polar o-HfO₂ co-doped on the cation sublattice with Sr (6.25%) and Mo (6.25%) (stress-free, Hf₂₈Sr₂Mo₂O₆₄ SQS supercell, one configuration) was studied in r²SCAN+rVV10, where its average QTAIM atomic charge of Sr equals 1.59 e, its average QTAIM atomic charge of Hf equals 2.73 e, its average QTAIM atomic charge of Mo equals 2.84 e and its average QTAIM atomic charge of O equals -1.33 e.